crystal; case; method; Hirshfeld spin population on the trifluorophosphine ligand
gaseous Ru(CO)3(PF3)⁻; doublet, anion of: tricarbonyl(trifluorophosphine)ruthenium; ωB97X-D3(BJ); 0.08